{"formula": "ordered Sc₀.₅In₀.₅N", "sg": "P3m1, no. 156", "case": "(112̄0) surface plane, 7.1 Å film", "xc": "PBEsol", "IP [eV]": 4.65}